Calculated properties

Within r²SCAN, Cl at a vacancy trap on the Ni sublattice of Ni2Si (No. 62) (minimum-energy V_Ni site, Cl neighbors: 8 Ni, one Si relocated to give Si_Ni + V_Si) (remark: rough, from a coarse k-mesh) is found to have a trace of the relaxation volume tensor of 8.7 Å^3. Within LAK on r2SCAN geometries, a Zn atom (bonded to 4 O; 2.36 Å from the defect) at an O vacancy (charge 0; the missing O was bonded to 1 Ga and 3 Zn; nearest metals Zn at 1.6 Å, Ga at 1.6 Å, Zn at 2.4 Å, Zn at 2.4 Å and Ga at 3.2 Å) in a-GaZnO (Ga:Zn = 1:5) (remark: such values missed their lab check; a learned potential made the glass) is found to have a nuclear quadrupole coupling constant C_Q of ⁶⁷Zn of 32.8 MHz. Within RPBE//rev-vdW-DF2, CoSi2(110) slab with Co/Si termination carrying adsorbed Co(CH3N(CH2)CH2CH2N(CH3)CH3) (remark: the same calculation in rev-vdW-DF2 missed its lab check) is found to have a ΔE_form (ref. Co(s), CH4(g), NH3(g), H2(g)) of 7.04 eV. Within transition-state theory on r2SCAN+rVV10 with PBEsol's prefactor, one adsorbed In atom on an Pd(111) substrate (remark: this method missed its lab check on barriers; the slab's magnetism may be an artefact; only a scale, as the barrier is under 3 kT) is found to have a Γ_hop per path in the easiest direction at 250 °C of 1.4e+11 s⁻¹ and a Γ_hop per path in the easiest direction at 400 °C of 2.4e+11 s⁻¹. Within RPBE//r2SCAN+rVV10, the reaction Ti(NMe2)* + F* + HNMe2(g) → Ti(NMe2)2* + HF(g) at a top Ti atom (originally bonded to 4 O and 2 F) on fluorinated anatase TiO2(101) at 10.3 F/nm² (1.16 nm² surface cell) (remark: not checked against measurements; a state may be metastable) is found to have a reaction energy of ligand uptake of 2.19 eV. the reaction Ti(CH3)Cl3* → TiCl3* + CH3* on Al-terminated Al3Ti(110) precovered with 17.1 Al per nm² (1.4 nm² cell) was studied in optB88-vdW//rev-vdW-DF2 (remark: the same calculation in rev-vdW-DF2 missed its lab check on clean surfaces' barriers; the path may rise further; only an estimate, as no saddle converged), where its transition-state energy relative to the adsorbed reactant equals 0.15 eV and its apparent activation energy relative to the gas-phase reactant equals -0.44 eV. Within r²SCAN, Au on Si's site with added H near the interface of HfO2/SiO2 on Si0.75Ge0.25(001) strained to Si (3.0 Å into the Si0.75Ge0.25 from interface 1, the upper (001) face of Si0.75Ge0.25 against SiO2) (remark: one site in one model; not checked against measurements) is found to have a final-minus-initial energy of the passivation reaction, exchanging atoms with molecular H2, at EF = Ev + Eg/2 of Si0.75Ge0.25 of 0.34 eV. Within r2SCAN on HSE06 geometries, Li on Mg's site next to interstitial H in MgO (Fm-3m) (charge -1, spin 1/2, about C3v symmetry, nucleus: O with 6 Mg at 2.07 to 2.14 Å and 1 H at 2.28 Å, 2.28 Å from the atom with the most spin) (remark: this charge is never the stable one) is found to have a ¹⁷O quadrupole coupling constant of 0.14 MHz and an atomic spin population (Voronoi partitioning) of 0.034 electrons. Within r²SCAN, an excess hydrogen atom in a-Ti47N33O20 (in one cell, at the highest saddle of the easiest endless path, with nearby atoms O 1.24, N 1.37, Ti 2.08, Ti 2.33 Å away) (remark: a learned potential made the glass) is found to have an imaginary vibrational frequency of H in the fixed host, lowest of three modes of 1380 cm⁻¹, a middle of the three H normal-mode frequencies in a rigid host of 1041 cm⁻¹ and a highest of the three normal-mode frequencies of hydrogen in a rigid host of 1540 cm⁻¹. Within DD-r2SCAN + one-dimensional multiphonon theory with HSE06 coupling, Ga on Al's site next to interstitial H in alpha-Al2O3 (R-3c) (net spin 0 μB at charge +1 and 1 μB at charge 0, in a metastable form at charge 0) (remark: one charge is never the lowest (negative U); from an extrapolated curve; near or past the s-wave limit, so it only shows fast capture; such values missed their lab check badly, and real capture can be far faster) is found to have a direct MPE electron capture cross section at 300 K (initial charge +1) of 3.2e-12 cm². Al(Zr)-F(i) in baddeleyite (ZrO2) (charge -1, spin 1/2, about C1 symmetry, nucleus: Zr with 8 O at 2.05 to 2.36 Å, 2.23 Å from the atom with the most spin) was studied in PBEsol on HSE06 geometries (remark: this charge is never the stable one; the isotropic part is numerically unsure by about 3 MHz; the isotropic part lacks core polarization), where its isotropic component of the ⁹¹Zr hyperfine tensor equals 10.1 MHz. Within PBE0-D3(BJ)//ωB97X-D3(BJ), the protolytic cleavage of a ligand from AlCl3 by CH3C(O)OH yielding Al(CH3C(O)O)Cl2 and HCl in the gas phase is found to have a 298 K reaction enthalpy of -64.8 kJ/mol. A W(C) center in diamond (C) (q = -1, 1 unpaired spin, defect density 1e20 cm⁻³, without phonon-carrier scattering) was studied in r2SCAN + T-matrix and Boltzmann transport (remark: this method missed its lab check on dopants that give free carriers; leaves out scattering by the defect's spin or reorientation; rough, as its electronic state depends on the k-points; the force constants are rough), where its avg. phonon-defect scattering rate (ΔM only, f = 4 THz) equals 26 ns⁻¹, its avg. phonon-defect scattering rate (ΔM only, f = 6 THz) equals 1400 ns⁻¹, its avg. phonon-defect scattering rate (ΔM only, f = 8 THz) equals 240 ns⁻¹, its avg. phonon-defect scattering rate (ΔM only, f = 12 THz) equals 75 ns⁻¹, its avg. phonon-defect scattering rate (ΔM only, f = 16 THz) equals 54 ns⁻¹ and its avg. phonon-defect scattering rate (ΔM only, f = 24 THz) equals 76 ns⁻¹. The reaction W-O + H2O → W-OH + H-O of one molecule with one W-O bond in WO3 glass (W–O site (1.84 Å, chosen for a low product energy), reactant complex: attacked W bonded to 4 O, leaving O to 2 W, angle 122° relative to the bond) was studied in r2SCAN+rVV10 (remark: a learned potential made the glass; other bonds change too; its cells are open ones, with large voids), where its r(W_attacked–O_leaving) equals 2.02 Å, its distance from the molecule-derived O to the attacked W site equals 2.17 Å, its O(molecule)–H(transferred) distance equals 0.97 Å and its leaving O–transferred H separation equals 2.28 Å. Within PBEsol ΔSCF on r2SCAN+rVV10 geometries, a surface Hf atom (bonded to 6 O, and to O of the adsorbate; 1.2 Å below the adsorbate-free surface's top heavy atom) beside intact adsorbed HCOOH on bare monoclinic HfO2(001) (coverage 0.95 per nm²) (remark: its lab check passed, but had no case like this; the surface is metastable, as it has a lower form; at best metastable, as a reacted form is lower; a bond of the surface opens; less sure for a transition metal in a compound) is found to have a Hf 4f7/2 CLS relative to the substrate component of 0.15 eV. Within transition-state theory on r2SCAN+rVV10 with PBEsol's prefactor, a single Au adatom at a close-packed step of Nb(110) (remark: this method missed its lab check on barriers; the program warned about an electronic state; the slab's magnetism may be an artefact) is found to have a step-down hop rate per path at 25 °C of 8100 s⁻¹, a step-down hop rate per path at 100 °C of 340000 s⁻¹, a step-down hop rate per path at 250 °C of 2.4e+07 s⁻¹ and a step-down hop rate per path at 400 °C of 2.5e+08 s⁻¹.